{"compound": "MgZr3C", "space_group": "Pm-3m", "method": "PET-MAD-S 1.6 (machine-learned potential)", "formation energy [eV per atom]": -0.41}
{"compound": "Ta3VRh2", "space_group": "Fmm2", "method": "r2SCAN", "formation energy [eV per atom]": -0.24}
{"compound": "Rb3KIn4Sb4H4", "space_group": "R3m", "method": "mBEEF", "remark": "doubtful: it includes the strain energy of another functional's geometry", "formation energy [eV per atom]": -0.36}
{"compound": "Hg3ZnS2Te2", "space_group": "P3m1", "method": "r2SCAN", "formation energy [eV per atom]": -0.32}
{"compound": "Co4Ga3Ge", "space_group": "R3", "method": "MACE-MPA-0 (machine-learned potential)", "formation energy [eV per atom]": -0.25}
{"compound": "CaNi2AlIn", "space_group": "I-4m2", "method": "BEEF-vdW", "formation energy [eV per atom]": -0.26}
{"compound": "Y2ScInN4", "space_group": "C2/m", "method": "PET-OMat-S+D3(BJ) (machine-learned potential)", "formation energy [eV per atom]": -1.44}
{"compound": "Zr3V2Se10", "space_group": "C2/m", "method": "PET-OMat-S (machine-learned potential)", "remark": "doubtful: it includes the strain energy of another functional's geometry", "formation energy [eV per atom]": -1.04}